crystal	case	functional	remark	relative stacking energy (AbC AbC taken as zero) [meV per unit cell]	vertical separation between the closest atomic planes of neighboring layers [Å]
AbC CaB-stacked ZrSSe on SnS₂, with ZrSSe ordered Se-Zr-S from the bottom	sites lettered from the bottom, anions in capitals, strained to a common lattice	optB86b-vdW	not checked against measurements; sensitive to the choice of valence shells	90.09	3.632